Computed values

Compound & Case & Theory & Remark & Result \\
\hline
polar orthorhombic (Pca21) HfO2 & clamped to the polar phase's (111) plane at -1% biaxial strain, in its own lowest orientation & HSE06 on r²SCAN+rVV10 geometries & not checked against measurements & calculated band gap 6.15 eV \\
polar orthorhombic (Pca21) Hf0.5Zr0.5O2 with Nb on 12.5% of the cation sites and compensating vacancies on 3.12% of the cation sites & stress-free, one quasi-random Zr14Hf13Nb4O64 cell & HSE06 on r²SCAN+rVV10 geometries & not checked against measurements & calculated band gap (counting any defect levels) 4.42 eV \\
monoclinic P21/c Hf$_{0.5}$Zr$_{0.5}$O$_{2}$ doped with 6.25% Ge on the cation sites & clamped to the polar phase's (001) plane at 0% biaxial strain, in its own lowest orientation, one quasi-random Hf15Zr15Ge2O64 cell & GGA-PBEsol & not checked against measurements & calculated band gap (counting any defect levels) 3.37 eV \\
Ga-doped zinc-blende Al$_{0.67}$Sc$_{0.33}$N (33.3% of cations replaced) & stress-free, one quasi-random Sc16Al16Ga16N48 cell & GGA-PBEsol & the same calculation in HSE06 missed its lab check & calculated band gap (counting any defect levels) 2.89 eV \\
Pbca-phase ZrO$_{2}$:Ge (Ge on 3.12% of cation sites) containing uncompensated vacancies on 1.56% of O sites & stress-free, one quasi-random Zr31GeO63 cell & HSE06 on r²SCAN+rVV10 geometries & not checked against measurements & calculated band gap (counting any defect levels) 3.71 eV \\
parallel bilayer of CdI2-type PbCl2 on InSe in AbbA BcA stacking & sites lettered from the bottom, anions in capitals, strained to a common lattice & r²SCAN+rVV10 & not checked against measurements & calculated band gap 1.73 eV \\
monoclinic (P21/c) ZrO2 with Gd on 12.5% of the cation sites, Ce on 6.25% of the cation sites and compensating vacancies on 3.12% of the O sites & stress-free, one quasi-random Zr26Gd4Ce2O62 cell & r²SCAN & not checked against measurements; 4f levels left out & calculated band gap (counting any defect levels) 2.18 eV \\
Ga:Hf$_{0.5}$Zr$_{0.5}$O$_{2}$ in the antipolar Pbca phase, 6.25 cation% Ga, with compensating V_O on 1.56% of O sites & clamped to the polar phase's (001) plane at 0% biaxial strain, in its own lowest orientation, one quasi-random Hf15Zr15Ga2O63 cell & HSE06 on r²SCAN+rVV10 geometries & not checked against measurements & calculated band gap (counting any defect levels) 5.22 eV \\
180° domain wall on the (31$\bar{4}$0) plane in wurtzite ZnO & an IDB* with a kink every 3½ cells, whose step moves those kinks, at +4% biaxial strain across the polar axis & r²SCAN+rVV10 & not checked against measurements; small changes of the gap are unreliable & calculated band gap (of a single domain, on the supercell's k-mesh) 1.24 eV; calculated band gap (with the walls, on the supercell's k-mesh) 1.24 eV; valence band edge relative to the single-domain value 0.01 eV; CBO relative to a single domain 0.01 eV \\
vacancy-compensated Ca-doped Pca2₁ Hf$_{0.5}$Zr$_{0.5}$O$_{2}$, Ca on 3.12% of cation sites and vacancies on 1.56% of O sites & (001) film at +3% biaxial strain, one quasi-random Zr16Hf15CaO63 cell & GGA-PBEsol & not checked against measurements & calculated band gap (counting any defect levels) 3.51 eV \\
rutile TiO2 with 1 Sn for Ti in 8 formula units & (001) film at -2% biaxial strain, space group Immm & r²SCAN+rVV10 & not checked against measurements; functionals give different space groups & calculated band gap 2.32 eV \\
vacancy-compensated Y-doped Pca2₁ ZrO$_{2}$, Y on 6.25% of cation sites and vacancies on 1.56% of O sites & (111) film at -2% biaxial strain, one quasi-random Zr30Y2O63 cell & HSE06 on r²SCAN+rVV10 geometries & not checked against measurements & calculated band gap (counting any defect levels) 4.80 eV \\
rutile TiO2 with 1 La for Ti and 1 interstitial Li in 8 formula units & lowest arrangement found, stress-free, space group P1 & GGA-PBEsol & not checked against measurements; the rutile cell is partly reconstructed & calculated band gap 2.79 eV \\
polar orthorhombic (Pca21) ZrO2 with Te on 12.5% of the cation sites & stress-free, one quasi-random Zr28Te4O64 cell & r²SCAN & not checked against measurements & calculated band gap (counting any defect levels) 3.37 eV \\
NaCl-type Zn$_{0.67}$Mg$_{0.33}$O with sodium substituting for 4.17% of the cations and charge-balancing vacancies at 2.08% of the oxygen positions & stress-free, one quasi-random Zn30Mg16Na2O47 cell & r²SCAN & the same calculation in HSE06 missed its lab check & calculated band gap (counting any defect levels) 1.83 eV \\
monoclinic (P21/c) Hf0.5Zr0.5O2 with Y on 6.25% of the cation sites and Ta on 6.25% of the cation sites & stress-free, one quasi-random Hf14Zr14Y2Ta2O64 cell & HSE & not checked against measurements & calculated band gap (counting any defect levels) 5.18 eV \\
vacancy-compensated Zn-doped Pca2₁ Hf$_{0.5}$Zr$_{0.5}$O$_{2}$, Zn on 3.12% of cation sites and vacancies on 1.56% of O sites & (111) film at 0% biaxial strain, one quasi-random Zr16Hf15ZnO63 cell & GGA-PBEsol & not checked against measurements & calculated band gap (counting any defect levels) 3.55 eV \\
antipolar o-Hf$_{0.5}$Zr$_{0.5}$O$_{2}$ (Pbca) containing 6.25% Y and 3.12% Ce on a cation basis plus compensating V_O on 1.56% of the O sublattice & stress-free, one quasi-random Zr15Hf14Y2CeO63 cell & HSE06 on r²SCAN+rVV10 geometries & not checked against measurements & calculated band gap (counting any defect levels) 3.60 eV \\
perovskite SrTiO3 with 4 La for Sr and 4 Al for Ti in 8 formula units & one quasi-random cell, stress-free, space group Cc & HSE06 on r²SCAN+rVV10 geometries & not checked against measurements & calculated band gap 3.91 eV \\
vacancy-compensated Sc-doped Pca2₁ Hf$_{0.5}$Zr$_{0.5}$O$_{2}$, Sc on 12.5% of cation sites and vacancies on 3.12% of O sites & (001) film at 0% biaxial strain, one quasi-random Hf14Zr14Sc4O62 cell & GGA-PBEsol & not checked against measurements & calculated band gap (counting any defect levels) 3.64 eV \\
monoclinic (P21/c) HfO2 with Sc on 6.25% of the cation sites and compensating vacancies on 1.56% of the O sites & clamped to the polar phase's (111) plane at -2% biaxial strain, in its own lowest orientation, one quasi-random Hf30Sc2O63 cell & HSE06 on r²SCAN+rVV10 geometries & not checked against measurements; the monoclinic phase is strongly distorted & calculated band gap (counting any defect levels) 5.40 eV \\
polar orthorhombic (Pca21) ZrO2 with Gd on 6.25% of the cation sites and compensating vacancies on 1.56% of the O sites & (111) film at +2% biaxial strain, one quasi-random Zr30Gd2O63 cell & r²SCAN+rVV10 & not checked against measurements; 4f levels left out & calculated band gap (counting any defect levels) 3.99 eV \\
180° domain wall on the (11$\bar{2}$0) plane in wurtzite ZnS & the armchair inversion boundary & r²SCAN+rVV10 & not checked against measurements; small changes of the gap are unreliable & calculated band gap (of a single domain, on the supercell's k-mesh) 2.78 eV; calculated band gap (with the walls, on the supercell's k-mesh) 2.82 eV; valence band edge relative to the single-domain value 0.00 eV; CBO relative to a single domain 0.04 eV \\
Lu-doped zinc-blende GaN (25% of cations replaced) & stress-free, one quasi-random Ga36Lu12N48 cell & DFT-LDA & the same calculation in HSE06 missed its lab check & calculated band gap (counting any defect levels) 2.11 eV \\
monolayer α-In$_{2}$Se$_{3}$ & at +1% biaxial strain, relaxed from a polar start, fourfold metal below and sixfold above & r²SCAN & not checked against measurements & calculated band gap 1.15 eV \\
180° wall with an (010) wall plane in the polar o-phase (Pca2_1) of ZrO$_{2}$ & with the tetragonal pattern kept and the polar layers in register, strained across the polar axis by -1.5% along a and 0% along b & r²SCAN+rVV10 & not checked against measurements & calculated band gap (of a single domain, on the supercell's k-mesh) 4.42 eV; calculated band gap (with the walls, on the supercell's k-mesh) 4.41 eV; valence band edge relative to the single-domain value 0.04 eV; CBO relative to a single domain 0.03 eV \\
lanthanum and niobium co-doped tetragonal-phase HfO$_{2}$ (P42/nmc), at 12.5% and 12.5% of cation sites, respectively & stress-free, one quasi-random Hf24La4Nb4O64 cell & HSE06 on r²SCAN+rVV10 geometries & not checked against measurements & calculated band gap (counting any defect levels) 4.69 eV \\
(Mg, V)-codoped w-AlN with Mg on 4.17% and V on 2.08% of cation sites & stress-free, one quasi-random Al45Mg2VN48 cell & HSE & this method missed its lab check & calculated band gap (counting any defect levels) 2.95 eV \\
O-deficient, Cd-doped monoclinic Hf$_{0.5}$Zr$_{0.5}$O$_{2}$ (P21/c), 6.25% of cation sites holding Cd and 3.12% of O sites empty for charge neutrality & stress-free, one quasi-random Hf15Zr15Cd2O62 cell & HSE & not checked against measurements & calculated band gap (counting any defect levels) 5.17 eV \\
few-layer WSe$_{2}$ (N = 4, stacking order AbA BcB AbA BcB) & sites lettered from the bottom, anions in capitals & r²SCAN+rVV10 & not checked against measurements & calculated band gap 1.30 eV \\
rutile TiO$_{2}$–ZrO$_{2}$ with (001) superlattice ordering & 7 and 1 cation planes in turn, stress-free, space group Pmna & r²SCAN+rVV10 & not checked against measurements & calculated band gap 2.35 eV \\
boron-doped wurtzite AlN (8.33% of cation sites) with dopants only in alternate basal planes & stress-free, Al44B4N48 cell, lowest unconstrained path found for polarization reversal in 48 formula units & HSE06 on r²SCAN+rVV10 geometries & - & calculated band gap (at the transition state) 5.26 eV \\